Simulation summary

molybdenite (molybdenum disulphide) [P63/mmc, #194], oxygen–titanium complex (OS–TiMo), 2H polytype, at the measured lattice, charge 0 by r²SCAN (remark: such values missed their lab check, which had only other elements) => initial-state shift in S 2p core-electron binding energy (ΔCEBE) from its perfect-crystal value, for a single atom 2.4 Å from the defect center -0.65 eV, initial-state Mo 3d core-level shift (CLS) in binding energy vs. pristine bulk, mean over 2 atoms 2.4 Å from the defect centre 0.04 eV, initial-state S 2p core-level shift (CLS) in binding energy vs. pristine bulk, mean over 2 atoms 2.7 Å from the defect centre -0.52 eV, initial-state S 2p core-level shift (CLS) in binding energy vs. pristine bulk, mean over 2 atoms 3.2 Å from the defect centre -0.51 eV, initial-state Mo 3d core-level shift (CLS) in binding energy vs. pristine bulk, mean over 2 atoms 3.4 Å from the defect centre -0.20 eV, initial-state S 2p core-level shift (CLS) in binding energy vs. pristine bulk, mean over 2 atoms 3.4 Å from the defect centre -0.17 eV